Computed values

DFT (r2SCAN) gives ZnMgY (P6₃/mmc) an imaginary part of the interband dielectric function at 0.5 eV of 40, an imaginary part of the interband dielectric function at 0.75 eV of 20, an imaginary part of the interband dielectric function at 1 eV of 15, an imaginary part of the interband dielectric function at 1.25 eV of 7.7, an imaginary part of the interband dielectric function at 1.5 eV of 6.8 and an imaginary part of the interband dielectric function at 2 eV of 19. DFT (r2SCAN) predicts that Bi₂RhSc₆ (P-62m) has an imaginary part of the interband dielectric function at 0.5 eV of 45, an imaginary part of the interband dielectric function at 0.75 eV of 33, an imaginary part of the interband dielectric function at 1 eV of 30, an imaginary part of the interband dielectric function at 1.25 eV of 26, an imaginary part of the interband dielectric function at 1.5 eV of 18 and an imaginary part of the interband dielectric function at 2 eV of 12. DFT (r2SCAN) predicts that Ti₃GeN₂ (P6₃/mmc) has an imaginary part of the interband dielectric function at 3 eV of 9.2 and an imaginary part of the interband dielectric function at 5 eV of 8.0. DFT (r2SCAN) gives SnAgYCa (F-43m) an imaginary part of the interband dielectric function at 0.5 eV of 19, an imaginary part of the interband dielectric function at 0.75 eV of 15, an imaginary part of the interband dielectric function at 1 eV of 18, an imaginary part of the interband dielectric function at 1.25 eV of 24, an imaginary part of the interband dielectric function at 1.5 eV of 21 and an imaginary part of the interband dielectric function at 2 eV of 15. DFT (r2SCAN) predicts that MgCrZn4 (F-43m) has an imaginary part of the interband dielectric function at 3 eV of 17 and an imaginary part of the interband dielectric function at 5 eV of 6.6. DFT (r2SCAN) predicts that AlAuHf₄C₂ (P-6m2) has an imaginary part of the interband dielectric function at 3 eV of 12 and an imaginary part of the interband dielectric function at 5 eV of 8.2. DFT (r2SCAN) predicts that Ga₇Ni₅Ca (Imm2) has an imaginary part of the interband dielectric function at 3 eV of 15 and an imaginary part of the interband dielectric function at 5 eV of 10. DFT (r2SCAN) gives Au₃AgCa₃ (Imm2) an imaginary part of the interband dielectric function at 3 eV of 6.5 and an imaginary part of the interband dielectric function at 5 eV of 4.5. DFT (r2SCAN) predicts that AgPtLaCa (Amm2) has an imaginary part of the interband dielectric function at 3 eV of 10 and an imaginary part of the interband dielectric function at 5 eV of 5.4. DFT (r2SCAN) predicts that Al₂Pt₄ZrHf (P-6m2) has an imaginary part of the interband dielectric function at 3 eV of 18 and an imaginary part of the interband dielectric function at 5 eV of 9.2. DFT (r2SCAN) predicts that LaNi4Al8 (I4/mmm) has an imaginary part of the interband dielectric function at 3 eV of 17 and an imaginary part of the interband dielectric function at 5 eV of 11. DFT (r2SCAN) predicts that Ho2OsGe2 (C2/m) has an imaginary part of the interband dielectric function at 0.5 eV of 24, an imaginary part of the interband dielectric function at 0.75 eV of 24, an imaginary part of the interband dielectric function at 1 eV of 26, an imaginary part of the interband dielectric function at 1.25 eV of 21, an imaginary part of the interband dielectric function at 1.5 eV of 20 and an imaginary part of the interband dielectric function at 2 eV of 15.